ordered In1.5Ga0.5O3 [No. 206] by r²SCAN (remark: without LO-TO splitting) -> highest phonon wavenumber at q = 0 (without LO–TO splitting) 642 1/cm
Mg2MoO4(SeO3) [No. 4] by r²SCAN -> high-frequency dielectric constant 3.06, ionic dielectric constant ε_ion 3.71, n 1.75, Δn 0.021, below-bandgap Fresnel reflectance 0.074, α_e 14.8 Å³ per formula unit